Calculated properties

Calculations on the Sn–Li complex (Sn_Hf–Li_i) in monoclinic HfO2 (in the q = -1 charge state) with DFT (r2SCAN) yield a Hf Bader charge averaged over 2 atoms located 3.0 Å from the center of the defect of 2.63 e, a Bader atomic charge at a single O site (distance to defect centre: 3.0 Å) of -1.30 e, a Bader atomic charge at a single O site (distance to defect centre: 3.1 Å) of -1.34 e, a Bader atomic charge at a single O site (distance to defect centre: 3.3 Å) of -1.30 e, a Bader atomic charge at a single O site (distance to defect centre: 3.4 Å) of -1.30 e and a Bader atomic charge at a single Hf site (distance to defect centre: 4.1 Å) of 2.63 e.